According to HSE, AgCuAlInTe4 [I-4, No. 82] has an energy relative to the composition-weighted average of AgCuAl2Te4 and AgCuIn2Te4 in their I-42m forms of -2.715 meV/atom.